Computed values

According to vdW-DF, rhombohedral Sc₂TeS (space group R3m) (-2% biaxial strain in the (11-20) plane) has a mean Fermi velocity of 2.412 10⁵ m/s, an energy relative to the unstrained cell of 8.676 meV/atom and a mean in-plane stress, positive in tension of -3.175 GPa.